First-principles data

When Rb2CdHfSe4 in P-6m2 is calculated with PET-OMAD-S (machine-learned potential), the elastic stiffness constant C11 is 40.91 GPa, the elastic stiffness constant C12 is 41.34 GPa, the elastic stiffness constant C13 is 11.99 GPa, the elastic stiffness constant C33 is 14.30 GPa and the elastic stiffness constant C44 is 8.60 GPa. When orthorhombic W5Co in No. 65 (under an applied pressure of 7.5 GPa) is calculated with EAM (force field), the V/N is 15.0 A^3/atom. We ran LDA (VWN) on delta′-NbN in No. 194 (remark: doubtful) and found that its mean Fermi speed is 4.463 10⁵ m/s. We ran DFT-LDA on hexagonal CdS and found that its reciprocal of the direction-averaged inverse hole effective mass is 0.284 m_e. When it is measured, the hole mass is 0.8 m_e (300 K). When tetragonal Rb2KVO8 in No. 121 is calculated with DFT (PBEsol), the elastic stiffness constant C33 is 47.16 GPa, the elastic stiffness constant C44 is 12.69 GPa, the ν_VRH is 0.315, the longitudinal sound velocity vl (polycrystalline) is 3.863 km s⁻¹, the S-wave velocity of the polycrystalline material is 2.006 km s⁻¹ and the θD from the mean sound velocity is 270.0 K. When tetragonal ordered ZnS0.5Se0.5 in No. 115 is calculated with DFT (PBEsol) (remark: without LO-TO splitting), the maximum zone-center phonon frequency (no LO-TO splitting) is 285 cm^-1. We ran DFT (PBE) on monoclinic ordered Ta1.5Nb0.5O5 in No. 6 ((010)-plane biaxial strain: -1.2%) and found that its calculated E_gap is 1.71 eV. When cubic perovskite LaAlO3 (uniaxial strain ε = +1.5% along [111]) is calculated with GW (G0W0@PBE), the calculated E_gap is 4.74 eV. In the lab, unstrained LaAlO3 (amorphous) shows a band gap of 5.6 eV. When tetragonal PtRhAl4 in No. 123 (uniaxial ε_[100] = +4.5%, ε⊥ = 0) is calculated with DFT (PBEsol) (remark: doubtful), the E(ε) − E(0) is 25.00 meV atom⁻¹. We ran HSE06+D3(BJ)-ATM on triclinic LuAgTa4O12 in No. 2 and found that its calculated E_gap is 3.93 eV. When PbHgTe2 in R3m (+2.4% biaxial strain in the (0001) plane) is calculated with DFT-LDA, the effective mass of electrons is 0.26 m_e. We ran HSE06@PBE on anti-Ruddlesden-Popper Sr4P2O ((001)-plane biaxial strain: +1.5%) and found that its calculated direct band gap is 2.145 eV. When cubic NaNF6 in No. 225 is calculated with DFT (PBEsol), the effective mass of electrons is 1.39 m_e. When IrPtS2Te2 in Cm (-0.75% biaxial strain in the (001) plane) is calculated with PBE+D3(BJ), the V/N is 19.8 A^3/atom. When a 2D form of ordered W0.5Mo0.5STe (biaxially strained in plane by +3%) is calculated with vdW-DF-cx, the VBM depth below vacuum is 5.14 eV. When orthorhombic TaRuO4 in No. 47 is calculated with DFT (r2SCAN) (remark: doubtful: the average over energy may be far from the value at the Fermi level itself, and can even change the other way), the density of states within about 0.4 eV of the Fermi energy is 0.530 states/eV per atom.